O-covered Ge(100) at 3.1 O atoms/nm², starting from the clean p(2×2) buckled-dimer surface, reaction O(g) → O(surface), 1.28 nm² surface cell | r²SCAN+rVV10 (remark: this method missed its lab check on metals; a rebuilt layer, which a real surface needn't reach) | coverage-averaged reaction energy, 0 → this coverage: -5.47 eV
gaseous Ru(MeCp), name: (methylcyclopentadienyl)ruthenium | ωB97M-V//ωB97X-D3(BJ) | Ru 4d weight in the hole orbital created by vertical ionization: 60 % | C 2p weight in the hole orbital created by vertical ionization: 35 % | portion of the vertically ionised orbital falling outside the shells occupied in the free atoms: 5 % | root-mean-square orbital radius r_rms of the electron removed by vertical ionization: 1.7 Å
electron-induced loss of a singly charged chlorine cation from gas-phase PFCl leaving neutral PF and 2 free electrons | B2GP-PLYP-D3(BJ)//ωB97X-D3(BJ) (remark: not checked against measurements) | thermodynamic threshold energy at 0 K: 16.30 eV
the aqueous cleavage of the Si-Cl bond of Si(SiH3)3-Cl (a cluster model of silicon after a halogen's etch) by HF2⁻, 3 further explicit waters, etchant at 1 mol/L, an alternative to the lowest path found, associative path | LC-ωPBE-D3(BJ)/SMD//B3LYP-D4 (remark: this method missed its lab check; rough, as a constrained structure stands in for a saddle) | ΔG‡(25 °C, largest rise from reactants or any earlier minimum): 73.9 kJ mol⁻¹
F on O's site in amorphous InGaZnO4, charge +1, as a fluoride ion, with F bonded to Ga at 1.87 Å, Zn at 2.02 Å | DFT (r2SCAN) (remark: a learned potential made the glass) | highest harmonic frequency from a partial Hessian of the defect atoms only: 444 cm-1 | net Bader charge of that fluorine atom: -0.77 e
Al(CH3)3_ad → Al(CH3)2_ad + CH3_ad on CuAl2(001) (θ phase, Al-terminated, 6.8 preadsorbed CH3/nm²), surface cell area 1.46 nm² | rev-vdW-DF2 (remark: the surface itself rearranges; the layer rearranges into a higher form than its reference, and a lower one may exist) | aluminum-carbon distance in the activated complex (bond being broken): 2.92 Å | imaginary frequency of the transition state (magnitude, rigid slab): 33 cm-1 | transition-state net Bader charge of the adsorbate: -0.57 e | zero-point energy contribution to the forward activation barrier: 0.02 eV
a-Ga2O3:H_i, independent structural model 6 with 180 atoms | HSE06 (relaxed in HSE06) + transition-state theory with r²SCAN prefactors (remark: a learned potential made the glass; the activation energy is too high, to judge by measurements) | diffusion activation energy of the defect (charge state +1, 100–400 °C): 1.56 eV | log10 of the diffusion pre-exponential factor D0 in cm²/s, charge state +1, 100 to 400 °C: -2.0
gallium zinc oxide (amorphous, 2 Ga per 1 Zn), Ga atom (neighbours O at 1.83, 1.84 and 1.91 Å; H at 1.55 Å; nearest metal Zn at 3.05 Å; 1.55 Å from the defect) at an O vacancy holding two H (charge 0; as two H on metals; the missing O was bonded to 3 Ga; nearest metals Ga at 1.9 Å, Ga at 2.0 Å, Ga at 2.4 Å, Ga at 3.3 Å and Ga at 3.4 Å) | HSE06 ΔSCF on r²SCAN geometries (remark: not checked against measurements; a learned potential made the glass) | core-electron binding energy shift ΔCEBE of Ga 2p from the Ga mean in the defect-free film: 0.06 eV